formula & theory & remark & result \\
\hline
amorphous Si74H20N6 at 2.265 g/cm³ & r²SCAN+rVV10 & a learned potential made the glass; this method failed its lab check; its conductivities tend to be low & Allen-Feldman thermal conductivity (600 K) 0.681 W/(m K) \\
amorphous Si55La30Ti10B5 oxide & r²SCAN+rVV10 & a learned potential made the glass; this method failed its lab check; its conductivities tend to be low & Allen-Feldman thermal conductivity (100 K) 0.361 W/(m K); Allen-Feldman thermal conductivity (150 K) 0.475 W/(m K); Allen-Feldman thermal conductivity (200 K) 0.554 W/(m K); Allen-Feldman thermal conductivity (250 K) 0.610 W/(m K); Allen-Feldman thermal conductivity (400 K) 0.711 W/(m K); Allen-Feldman thermal conductivity (500 K) 0.748 W/(m K) \\
amorphous Sn$_{0.68}$Ga$_{0.14}$Al$_{0.09}$In$_{0.09}$O$_{1.84}$ & r²SCAN+rVV10 & a learned potential made the glass; this method failed its lab check; its conductivities tend to be low & Allen-Feldman thermal conductivity (100 K) 0.427 W/(m K); Allen-Feldman thermal conductivity (150 K) 0.579 W/(m K); Allen-Feldman thermal conductivity (200 K) 0.687 W/(m K); Allen-Feldman thermal conductivity (250 K) 0.764 W/(m K); Allen-Feldman thermal conductivity (400 K) 0.887 W/(m K); Allen-Feldman thermal conductivity (500 K) 0.924 W/(m K) \\
amorphous C61H39 at 1.629 g/cm³ & r²SCAN+rVV10 & a learned potential made the glass; this method failed its lab check; its conductivities tend to be low & Allen-Feldman thermal conductivity (600 K) 1.21 W/(m K) \\